Calculated properties

thallium indium iodide (TlInI2) (space group Amm2) by r2SCAN+rVV10 => mean Bader basin volume V_Bader of Tl 30.2 Å3, mean Bader basin volume V_Bader of In 28.8 Å3, mean Bader basin volume V_Bader of I 45.0 Å3
Ti3VMn2 intermetallic (space group P4/mmm) by r²SCAN => mean Bader basin volume V_Bader of Ti 12.0 Å3, mean Bader basin volume V_Bader of V 18.2 Å3, mean Bader basin volume V_Bader of Mn 18.6 Å3
La3Y2Se6 (space group R-3m) by r2SCAN+rVV10 => mean Bader basin volume V_Bader of La 23.3 Å3, mean Bader basin volume V_Bader of Y 15.7 Å3, mean Bader basin volume V_Bader of Se 34.9 Å3
SrAlAmO4 (space group I4mm) by r²SCAN => mean Bader basin volume V_Bader of Sr 15.0 Å3, mean Bader basin volume V_Bader of Al 3.1 Å3, mean Bader basin volume V_Bader of Am 17.3 Å3, mean Bader basin volume V_Bader of O 12.6 Å3